Computed values

Calculations on V4Co3Os (Im-3m, #229) with PBEsol yield a Debye temperature from elastic constants of 427.1 K and a maximum zone-centre vibrational frequency of the computational cell of 311.9 cm^-1.
Calculations on Cu substituting for Rh in Rh2Pd (I4/mmm) (1 in 18) with AM05 yield a density of states within about 0.4 eV of the Fermi energy of 1.616 states/eV per atom.
With r2SCAN, we obtain for the (11-20) surface plane of Li4ZnN2 (R-3m, #166) (5.4 Å film) an E_vac − E_CBM of 2.57 eV.
With HSE06, we obtain for the (110) surface of Hf2Nb2CN3 (P2/m) (13.3 Å film) an E_vac − EF of 3.64 eV.
With MS0, we obtain for a neutral Ca interstitial (Ca_i) in CaMn2NAs (Cmcm, #63) (30-atom cell, from the pure elements) (remark: doubtful: it includes the strain energy of another functional's geometry) a formation energy E_f of 5.13 eV.
With WC, we obtain for the (11-20) surface plane of PdNiSn2 (P-3m1, #164) (8.0 Å film) a density of states within about 0.2 eV of the Fermi energy of 0.646 states/eV per atom.
With HSE06, we obtain for the (11-20) surface plane of NiCuAl3 (R3m, #160) (5.5 Å film) (remark: doubtful: it includes the strain energy of another functional's geometry) a γ_surf of 1.39 J/m2.
Calculations on CoMg4 (Pm-3m) with mBEEF yield a volume per atom of 21.6 Å3/atom.
With PBEsol, we obtain for the (11-20) surface of YAgSe2 (P-3m1) (16.1 Å film) an E_vac − E_VBM of 5.09 eV.
With GFN1-xTB (tight binding), we obtain for N substituting for Se (6-fold site) in Ti3Se4 (P63/m) (1 in 16) (remark: doubtful: the average over energy may be far from the value at the Fermi level itself, and can even change the other way) a density of states within about 0.4 eV of the Fermi energy of 2.598 states/eV per atom.
Calculations on CsLiCdTe2 (I-4m2, #119) with PBEsol yield a single-crystal elastic constant C33 of 29.57 GPa, a single-crystal elastic constant C44 of 11.57 GPa, a Poisson's ratio (Hill) of 0.246, a longitudinal acoustic velocity (polycrystalline average) of 2.672 km/s, a polycrystalline shear wave velocity of 1.550 km/s and a Debye temperature from elastic constants of 160.4 K.
With HISS, we obtain for a sheet of NiBi2F8 an E_vac − E_CBM of 3.68 eV.